First-principles data

RhAl (rhodium aluminide) (#221), slip by 1/2[11$\bar{1}$] on the (112) plane / PBEsol on r2SCAN geometries (remark: not checked against measurements) / fault energy after the whole slip (relaxed only along the normal): 1514 mJ/m²
Pt (platinum) (#225), slip by 1/6[11$\bar{2}$] on the (111) plane, under 2% compressive biaxial strain in the plane / LDA on r2SCAN geometries (remark: not checked against measurements) / fault energy after the whole slip (relaxed only along the normal): 249 mJ/m²
HfC (hafnium monocarbide) (#225), slip by 1/6[$\bar{1}$$\bar{1}$2] on the (111) plane / RPBE on r2SCAN geometries (remark: not checked against measurements) / fault energy after the whole slip (relaxed only along the normal): 2695 mJ/m²
TiC (Fm-3m), slip by 1/6[-1-12] on (111) / LDA on r2SCAN geometries (remark: not checked against measurements) / fault energy after the whole slip (relaxed only along the normal): 3051 mJ/m²